Within PET-OMat-S (machine-learned potential), Fe2Co3Ge (space group P-3m1) is found to have a ΔEf of -0.13 eV/atom.

Within DFT (PBEsol), Cu4CoSi2S7 (space group C2) (remark: not the ground state) is found to have a ΔEf of -0.47 eV/atom.

Ti2Br4ICl (space group Pm) was studied in MS2 (remark: doubtful: it includes the strain energy of another functional's geometry), where its ΔEf equals -1.39 eV/atom.

Cu4NiAgAl6 (space group I4/mmm) was studied in PET-OMat-S (machine-learned potential), where its ΔEf equals -0.20 eV/atom.

Au4Zn (space group R-3m) was studied in PET-OMat-S (machine-learned potential), where its ΔEf equals -0.08 eV/atom.

Within MACE-MPA-0 (machine-learned potential), HgP2 (space group P63/mmc) is found to have a ΔEf of 0.03 eV/atom.

Within DFT-LDA, Ga2TeSe (space group C2/m) (remark: doubtful: it includes the strain energy of another functional's geometry) is found to have a ΔEf of -0.41 eV/atom.

In3Ga2P4Sb (space group Cm) was studied in DFT (r2SCAN), where its ΔEf equals -0.36 eV/atom.

CsICl6 (space group R-3m) was studied in mBEEF (remark: doubtful: it includes the strain energy of another functional's geometry), where its ΔEf equals -0.83 eV/atom.

Cs2RbTaS2Se2 (space group Fmm2) was studied in DFT (PBEsol), where its ΔEf equals -1.19 eV/atom.

ScGaAl2N4 (space group Pm) was studied in DFT (r2SCAN), where its ΔEf equals -1.40 eV/atom.

Within HSE06+D3(BJ), a free-standing 2D crystal of ZrSnSe4 (space group C2/m) (1 layer) (remark: doubtful: it includes the strain energy of another functional's geometry) is found to have a ΔEf of -0.79 eV/atom.